Task: estimate the PBEsol result for CdZn2Te3 [Imm2] (remark: without LO-TO splitting).
Answer: highest Γ-point phonon frequency 182 cm^-1

Task: estimate the MS-PBEl result for bromine at the tellurium position (Br_Te) in Pd2Te3 [R-3c] (1 out of 18).
Answer: electronic DOS in a window of about ±0.4 eV centered on the Fermi energy 0.506 states/eV per atom

Q: What does vdW-DF3-opt2 give for Li8TaO6 [R-3]?
A: The electronic DOS in a window of about ±0.4 eV centered on the Fermi energy is 0.358 states/eV per atom.

Q: What does B3PW91 give for bismuth at the selenium position (Bi_Se) in Ba3In2O5Se [P4/mmm] (1 out of 4)?
A: The net spin magnetization integrated over the cell is 1 μB.

Q: What does r2SCAN give for TiIr2RhAl4(11-20) [R-3m] (film 4.3 angstroms in thickness) (remark: not the ground state)?
A: The maximum site-projected spin moment is 0.000 μB.

Q: What does SOGGA give for iodine at the selenium position (I_Se) in NaCl-type tin monoselenide (1 out of 16) (remark: doubtful)?
A: The energy of substitution is 0.48 eV.

Task: estimate the vdW-DF-cx result for ScRu2Ge2 [I4/mmm].
Answer: incompressibility 154 GPa

Task: estimate the PET-MAD-S 1.6 (machine-learned potential) result for a neutral vacancy on the thallium sublattice (V_Tl) (site 2 of 2) in Mg2Tl [P31m] (54-atom simulation cell, Mg-rich chemical potentials).
Answer: formation energy 0.91 eV

Task: estimate the PBEsol result for MnFe4Ni5(110) [P4/m] (film 7.8 angstroms in thickness).
Answer: work function Φ 4.27 eV

Q: What does HSE06 give for Pt5In [P-62m]?
A: The electronic DOS in a window of about ±0.4 eV centered on the Fermi energy is 0.753 states/eV per atom.

Q: What does BEEF-vdW give for palladium at the platinum position (Pd_Pt) (next to 4 Pt and 8 W) in WPt [Amm2] (1 out of 18) (remark: doubtful: it includes the strain energy of another functional's geometry)?
A: The energy of substitution is 0.51 eV.

Task: estimate the HISS result for Cd substituting for Ag in Sr5PtAg2 [C2/c] (25% Cd).
Answer: electronic DOS in a window of about ±0.4 eV centered on the Fermi energy 0.545 states/eV per atom

Q: What does r2SCAN give for Sc2Pd2Sn(0001) [R-3m] (film 14.7 angstroms in thickness)?
A: The theoretical band gap is 0.00 eV.

Task: estimate the LDA result for Y3Sn4 [Cmcm].
Answer: electronic DOS in a window of about ±0.4 eV centered on the Fermi energy 0.412 states/eV per atom

Q: What does PBEsol give for CeTiGe [P4/nmm]?
A: The mean atomic volume is 20.6 Å3/atom.

Q: What does r2SCAN give for PtNb2Te6 [C2/m]?
A: The electronic DOS in a window of about ±0.2 eV centered on the Fermi energy is 0.253 states/eV per atom.

Q: What does HISS give for CsK2Br3 [Immm]?
A: The theoretical band gap is 5.92 eV.

Q: What does PBEsol give for antiperovskite Ce3AlC?
A: The electronic DOS in a window of about ±0.4 eV centered on the Fermi energy is 2.854 states/eV per atom, the spin polarisation in the vicinity of the Fermi level is 23.15 % and the maximum site-projected spin moment is 0.291 μB.

Task: estimate the r2SCAN result for the (11-20) surface of CsCrSe2 [R-3m] (7.7 Å film).
Answer: theoretical band gap 0.45 eV

Q: What does LDA give for a free-standing 2D crystal of GeRhTe3 [R-3] (1 ML)?
A: The conduction band minimum below the vacuum level is 4.56 eV.

Q: What does r2SCAN-L give for BaInAs [Pnma]?
A: The electronic DOS in a window of about ±0.4 eV centered on the Fermi energy is 0.210 states/eV per atom.

Q: What does PBEsol give for RbNaZnS2 [C2/c]?
A: The m_e* is 0.26 m_e.

Q: What does r2SCAN+D3(BJ) give for SbAsO3 [P21/c]?
A: The enthalpy of formation is -1.37 eV per atom.

Task: estimate the HSE06 result for Pt substituting for Au in A15 Ta3Au [Pm-3n] (1 in 8).
Answer: energy of substitution -1.88 eV